First-principles data

ordered Sn0.125Si0.875C in R3m, rhombohedral, -0.5% uniaxial strain parallel to [0001]
functional: GGA-PBE
energy relative to the unstrained cell: 0.438 meV/atom
uniaxial stress, positive in tension: -2.435 GPa